Within r2SCAN+rVV10, the reaction Al(CH3)3(g) + H* → Al(CH3)2* + CH4(g) (exchange with a surface group; the two bonds swap partners) at a surface Si atom on 2 × 1 H-covered (001) surface of cubic 3C-SiC (1.52 nm² cell) is found to have a TS distance between the Al and Si atoms that become bonded of 2.68 Å, a TS distance between the C and H atoms that become bonded of 1.54 Å, a transition-state interatomic distance of the Al–C bond broken in the reaction of 2.10 Å, a transition-state interatomic distance of the Si–H bond broken in the reaction of 2.00 Å and a lower bound on the imaginary frequency of the transition state of 1261 cm⁻¹.
a Ta adatom on Ir(100) was studied in r2SCAN+rVV10, where its exchange-reaction energy with a surface atom equals -0.244 eV.
An O atom (bonded to 1 Ga and 2 Zn at 1.82 to 1.92 Å) in amorphous Ga-Zn mixed oxide with a molar Ga-to-Zn ratio of 1:2 (defect-free, quenched sample 4) was studied in LAK on r2SCAN geometries (remark: such values missed their lab check; a learned potential made the glass), where its ¹⁷O quadrupolar coupling constant C_Q equals 5.18 MHz.
Within r2SCAN molecular dynamics, a recoiling N atom in Si2N2O (sinoite structure, axes c < b < a, bonded to 3 Si, 200-atom cell at 0 K, kicked about 3° off [010], 26° from pointing at a bonded neighbour, on a line that passes 0.6 Å from the N atom 2.8 Å ahead, one trajectory after a recoil of 27.1 eV) is found to have an excess potential energy over the defect-free crystal at t = 26.37 fs of 15.04 eV, an excess potential energy over the defect-free crystal at t = 39.17 fs of 20.68 eV, an excess potential energy over the defect-free crystal at t = 59.35 fs of 20.18 eV, an excess potential energy over the defect-free crystal at t = 87.25 fs of 18.88 eV, an excess potential energy over the defect-free crystal at t = 131.74 fs of 16.53 eV and an excess potential energy over the defect-free crystal at t = 195.11 fs of 15.44 eV.
Within HSE06-D3//r2SCAN+rVV10, hydroxylated α-Al2O3(1-102) with 4.1 terminal OH and 4.1 bridging OH per nm², with CF2 adsorbed (coverage 0.82 per nm², intact) (remark: not checked against measurements; at best metastable, as a reacted form is lower in r2SCAN+rVV10) is found to have an adsorption energy (negative if bound) of -1.68 eV.
solid Cr(C12H20N)2 (C12H20N has SMILES CC(C)(C)c1ccc(C(C)(C)C)[n-]1) (molecular crystal, space group P-421c, 4 formula units per primitive cell) was studied in PBE0-D4//rev-vdW-DF2 (remark: the same calculation in rev-vdW-DF2 missed its lab check on differences between like compounds), where its static-lattice sublimation energy equals 107.9 kJ/mol, its ΔH_subl at 298 K (est., static energy less 2RT) equals 102.9 kJ/mol and its D4 dispersion contribution to the static sublimation energy equals 128.5 kJ/mol.
Within r2SCAN+rVV10, a neutral N atom on Si's site in Br-terminated Si(001)-(2×1) (2.36 nm² cell) (remark: this method missed its lab check; includes a rearrangement of the surface) is found to have a segregation energy from the ninth to the third atomic layer (between the dimer rows), negative if favourable of 0.19 eV, a segregation energy from the ninth to the third atomic layer (under a dimer row), negative if favourable of -0.46 eV, an E_seg(9→4), inter-row site, negative = favourable of 0.18 eV, a ΔE(9→4) under a dimer row, negative when favorable of -0.30 eV and an E_seg, 9th → 6th layer (negative if favorable) of 0.01 eV.
The reaction H* + H* → H2(g) (recombinative desorption) at two top atoms that face each other across a trough (Ga-H and P-H) on otherwise clean GaP(110) (1.25 nm² cell) was studied in r2SCAN+rVV10, where its ΔZPE‡ equals -0.12 eV and its zero-point correction to the reaction energy to the separated products equals -0.13 eV.